First-principles data

1. NiCu3 in Pmmm: DFT-PBE unit-cell parameter a 2.550 Å, cell parameter along the b axis 3.577 Å, cell length c 5.108 Å, density 8.885 g/cm^3, mean distance to the closest neighbouring atom 2.527 Å, shortest Cu–neighbor distance in the first coordination shell 2.514 Å
2. A15 Nb3Ge in Pm-3n: DFT-r2SCAN unit-cell parameter a 5.144 Å, density 8.574 g/cm^3, mean distance to the closest neighbouring atom 2.648 Å, shortest Nb–neighbor distance in the first coordination shell 2.572 Å, longest Nb bond length in the first coordination shell 3.150 Å [experiment: a = 5.166 Å (β-W), density 8.47 g/cm³ (β-W type, X-ray density)]
3. Bi3SbTe6 in R3m, (0001)-plane biaxial strain: -2.4%: PBE+D3(BJ) unit-cell parameter a 4.254 Å, cell length c 61.89 Å, density 7.778 g/cm^3, mean distance to the closest neighbouring atom 3.063 Å, shortest Te–neighbor distance in the first coordination shell 2.995 Å, longest Te bond length in the first coordination shell 3.222 Å
4. vacancy-ordered double perovskite Cs2SnCl6 in Fm-3m: DFT-r2SCAN unit-cell parameter a 10.46 Å, density 3.462 g/cm^3, mean distance to the closest neighbouring atom 2.732 Å [experiment: a = 10.35 Å (K2PtCl6 type)]